Simulation summary

1. w-BN (P63mc): DFT (LDA) energy of formation -1.59 eV/atom; vs observed: formation enthalpy -262 kJ/mol (w-BN (wurtzitic), 298 K, derived from measured w-BN to h-BN transformation enthalpy, differential scanning calorimetry)
2. ordered Ta₀.₅Nb₀.₅C (P-6): DFT-PBEsol volume 11.9 Å³/atom